Task: estimate the HSE06 result for a vacancy on the nitrogen sublattice in wurtzite gallium nitride (charge +2, spin 1/2, about C3v symmetry, nucleus: N with 4 Ga at 1.88 to 2.00 Å, 3.3 Å from the atom with the most spin, mean of 3 alike) (remark: this charge is never the stable one).
Answer: principal component of A(¹⁴N) with the smallest absolute value 1.99 MHz, ¹⁴N HFC principal value Aii (second largest in magnitude) 2.00 MHz, largest-magnitude principal component of the nitrogen-14 hyperfine interaction 5.33 MHz and core-polarization contribution to the ¹⁴N isotropic hyperfine coupling constant -0.99 MHz

Q: What does HSE06 give for a native nitrogen interstitial in beta-silicon nitride (P6_3/m, no. 176) (charge 0, spin 1/2, about Cs symmetry, nucleus: N with 1 N at 1.31 Å and 2 Si at 1.70 to 1.75 Å, part of the defect, 1.31 Å from the atom with the most spin)?
A: The principal component of A(¹⁴N) with the smallest absolute value is -7.87 MHz, the ¹⁴N HFC principal value Aii (second largest in magnitude) is -8.36 MHz, the largest-magnitude principal component of the nitrogen-14 hyperfine interaction is 54.7 MHz and the core-polarization contribution to the ¹⁴N isotropic hyperfine coupling constant is -20.3 MHz.

Q: What does HSE06 give for hydrogen at an interstitial site complexed with an aluminum substitutional on silicon in sinoite (disilicon dinitride oxide) (charge +1, spin 1/2, about C1 symmetry, nucleus: N with 3 Si at 1.72 to 1.76 Å, 2.76 Å from the atom with the most spin)?
A: The principal component of A(¹⁴N) with the smallest absolute value is 1.83 MHz, the ¹⁴N HFC principal value Aii (second largest in magnitude) is 1.93 MHz, the largest-magnitude principal component of the nitrogen-14 hyperfine interaction is 10.6 MHz and the core-polarization contribution to the ¹⁴N isotropic hyperfine coupling constant is -2.74 MHz.

Task: estimate the HSE06 result for a vacancy on the silicon sublattice complexed with a nitrogen substitutional on carbon in 4H-silicon carbide (P6_3mc, no. 186) (4H polytype, charge -1, spin 1, on the hexagonal site of C and the quasi-cubic site of Si, about Cs symmetry, nucleus: N with 3 Si at 1.76 to 1.77 Å, part of the defect, 3.46 Å from the atom with the most spin).
Answer: principal component of A(¹⁴N) with the smallest absolute value -0.92 MHz, ¹⁴N HFC principal value Aii (second largest in magnitude) -0.93 MHz, largest-magnitude principal component of the nitrogen-14 hyperfine interaction -0.99 MHz and core-polarization contribution to the ¹⁴N isotropic hyperfine coupling constant 0.00 MHz

Task: estimate the HSE06 result for hydrogen at an interstitial site complexed with a vacancy on the aluminum sublattice in wurtzite aluminum nitride (charge +1, spin 3/2, about Cs symmetry, nucleus: N with 4 Al at 1.89 Å, 2.88 Å from the atom with the most spin, mean of 2 alike) (remark: a state with opposed spins is lower; the ground state is unsure).
Answer: principal component of A(¹⁴N) with the smallest absolute value 0.36 MHz, ¹⁴N HFC principal value Aii (second largest in magnitude) 0.39 MHz, largest-magnitude principal component of the nitrogen-14 hyperfine interaction 2.99 MHz and core-polarization contribution to the ¹⁴N isotropic hyperfine coupling constant -0.80 MHz

Q: What does HSE06 give for an oxygen substitutional on nitrogen in c-boron nitride (charge 0, spin 1/2, about Td symmetry, nucleus: N with 4 B at 1.56 to 1.57 Å, 3.88 Å from the atom with the most spin, mean of 12 alike) (remark: this charge is never the stable one; may not be the lowest state of this charge; not fully relaxed; the cell is far too small for this state)?
A: The principal component of A(¹⁴N) with the smallest absolute value is 12.2 MHz, the ¹⁴N HFC principal value Aii (second largest in magnitude) is 12.2 MHz, the largest-magnitude principal component of the nitrogen-14 hyperfine interaction is 12.2 MHz and the core-polarization contribution to the ¹⁴N isotropic hyperfine coupling constant is 0.31 MHz.

Q: What does HSE06 give for a silicon substitutional on hafnium complexed with a nitrogen substitutional on oxygen in monoclinic hafnia (charge 0, spin 1/2, on the O site with 4 Hf at a mean 2.20 Å, about C1 symmetry, nucleus: N with 1 Si at 1.77 Å and 3 Hf at 2.38 to 2.78 Å, part of the defect and with the most spin) (remark: this charge is never the stable one)?
A: The principal component of A(¹⁴N) with the smallest absolute value is -9.49 MHz, the ¹⁴N HFC principal value Aii (second largest in magnitude) is -10.6 MHz, the largest-magnitude principal component of the nitrogen-14 hyperfine interaction is 96.7 MHz and the core-polarization contribution to the ¹⁴N isotropic hyperfine coupling constant is -36.2 MHz.

Q: What does HSE06 give for a vacancy on the gallium sublattice complexed with a nitrogen substitutional on arsenic in zinc blende gallium arsenide (charge -2, spin 1/2, about C1 symmetry, nucleus: N with 3 Ga at 1.92 Å, part of the defect, 4.27 Å from the atom with the most spin)?
A: The principal component of A(¹⁴N) with the smallest absolute value is -0.11 MHz, the ¹⁴N HFC principal value Aii (second largest in magnitude) is -0.18 MHz, the largest-magnitude principal component of the nitrogen-14 hyperfine interaction is 0.24 MHz and the core-polarization contribution to the ¹⁴N isotropic hyperfine coupling constant is -0.12 MHz.